- CaIrAlO₆ (P3̄1c): PBEsol enthalpy of formation -1.84 eV per atom